{"formula": "K2MoO3S", "sg": "No. 12", "case": "(20-1)-oriented surface, K-terminated, with KOS beneath, from the bulk band edges", "xc": "r²SCAN", "E_vac − E_CBM [eV]": 1.60}
{"formula": "Hf3TiO8", "sg": "I-42m", "case": "(101) surface, ending in O over Hf, from the bulk band edges", "xc": "r²SCAN", "E_vac − E_CBM [eV]": 2.52}
{"formula": "beta-lithium vanadium oxyphosphate", "case": "(100)-oriented surface, O-terminated, with O2P beneath, from the bulk band edges", "xc": "r2SCAN+U", "E_vac − E_CBM [eV]": 4.66}
{"formula": "Rh2O3(III)-type indium sesquioxide", "case": "(001)-oriented surface, O-terminated, with In and O beneath, from the bulk band edges", "measured": "In2O3 (Ia-3): electron affinity 4.5 eV", "xc": "r²SCAN", "E_vac − E_CBM [eV]": 4.79}
{"formula": "Zn2SnGeP4", "sg": "I-4", "case": "(101) surface, ending in half a plane of P over Zn, from the bulk band edges", "xc": "r²SCAN", "E_vac − E_CBM [eV]": 3.50}
{"formula": "Sr4MoO6", "sg": "No. 15", "case": "(001)-oriented surface, Sr-terminated, with 2 O beneath, from the bulk band edges", "xc": "r2SCAN+U", "E_vac − E_CBM [eV]": 1.51}
{"formula": "Ca4MgS5", "sg": "No. 71", "case": "(010)-oriented surface, Ca4MgS5-terminated, with Ca4MgS5 beneath, from the bulk band edges", "xc": "HSE", "E_vac − E_CBM [eV]": 1.87}
{"formula": "Sr7GeN6", "sg": "Pbcn", "case": "(100) surface, ending in Sr over Sr and N, from the bulk band edges", "xc": "HSE", "E_vac − E_CBM [eV]": -0.07}
{"formula": "FeO", "sg": "C2/c", "case": "(10-1) surface, ending in FeO over FeO, from the bulk band edges", "xc": "r2SCAN+U", "E_vac − E_CBM [eV]": 2.38}
{"formula": "willemite (zinc silicate)", "case": "(11-20)-oriented surface, terminated by half a layer of O, with 2 O and Zn2Si beneath, from the bulk band edges", "xc": "r²SCAN", "E_vac − E_CBM [eV]": 4.46}
{"formula": "cesium lanthanum sulfate", "sg": "No. 14", "case": "(10-2)-oriented surface, terminated by 2 O, with O beneath, from the bulk band edges", "xc": "HSE", "E_vac − E_CBM [eV]": 1.14}
{"formula": "Ca2YSbO6", "sg": "No. 148", "case": "(11-20)-oriented surface, O-terminated, with O and O beneath, from the bulk band edges", "xc": "HSE", "E_vac − E_CBM [eV]": 1.27}
{"formula": "C4H8CuN4O8", "sg": "C2/c", "case": "(100) surface, ending in H over CN, from the bulk band edges", "xc": "HSE", "E_vac − E_CBM [eV]": 3.06}
{"formula": "As2Se2S", "sg": "No. 12", "case": "(201)-oriented surface, Se-terminated, with S beneath, from the bulk band edges", "xc": "r2SCAN+rVV10", "E_vac − E_CBM [eV]": 4.59}
{"formula": "BiSbSe3", "sg": "No. 62", "case": "(102)-oriented surface, Se-terminated, with Bi beneath, from the bulk band edges", "xc": "r2SCAN+rVV10", "E_vac − E_CBM [eV]": 4.22}
{"formula": "Sr3CaCu4O8", "sg": "No. 47", "case": "(010)-oriented surface, terminated by half a layer of Cu4O4, with Sr3CaO4 beneath, from the bulk band edges", "xc": "HSE", "E_vac − E_CBM [eV]": 2.98}
{"formula": "YCuSe2", "sg": "No. 12", "case": "(201)-oriented surface, CuSe-terminated, with Y beneath, from the bulk band edges", "xc": "r²SCAN", "E_vac − E_CBM [eV]": 3.24}
{"formula": "Sr6CaSn(BO3)6", "sg": "No. 148", "case": "(10-11)-oriented surface, Sr-terminated, with 2 O beneath, from the bulk band edges", "xc": "HSE", "E_vac − E_CBM [eV]": -0.14}
{"formula": "vanadium monoselenide", "sg": "No. 194", "case": "(11-20)-oriented surface, Se-terminated, with V beneath, from the bulk band edges", "xc": "HSE", "E_vac − E_CBM [eV]": 2.95}
{"formula": "K2Na(NH2)3", "sg": "No. 84", "case": "(100)-oriented surface, terminated by half a layer of K, with Na beneath, from the bulk band edges", "xc": "r²SCAN", "E_vac − E_CBM [eV]": 0.65}
{"formula": "In4AsP3", "sg": "No. 215", "case": "(100)-oriented surface, terminated by half a layer of AsP, with 2 In beneath, from the bulk band edges", "xc": "r2SCAN+rVV10", "E_vac − E_CBM [eV]": 4.52}
{"formula": "silver(I) phosphate", "sg": "No. 15", "case": "(10-1)-oriented surface, terminated by half a layer of Ag, with O beneath, from the bulk band edges", "xc": "r²SCAN", "E_vac − E_CBM [eV]": 4.47}
{"formula": "La2ZnO4", "sg": "No. 12", "case": "(111)-oriented surface, Zn-terminated, with O beneath, from the bulk band edges", "xc": "HSE", "E_vac − E_CBM [eV]": 1.24}
{"formula": "gadolinium pyrosilicate", "sg": "No. 2", "case": "(001)-oriented surface, O-terminated, with O and O beneath, from the bulk band edges", "xc": "HSE", "E_vac − E_CBM [eV]": 1.53}